An In atom (bonded to 6 O; 2.70 Å from the defect) at interstitial H (charge -1; as a hydroxyl; nearest metals Ga at 2.4 Å, Zn at 2.7 Å, In at 2.7 Å, Ga at 2.9 Å and Ga at 3.0 Å) in am-InGaZnO4 was studied in r²SCAN (remark: such values missed their lab check, which had only other elements; a learned potential made the glass; metals trap two of the electrons, and in HSE06 such forms are almost never as stable as charge +1; includes a lasting rearrangement of the glass; the sign means little, as η is near 1), where its C_Q (e²qQ/h) of ¹¹⁵In equals -129 MHz and its quadrupole asymmetry parameter η equals 0.95.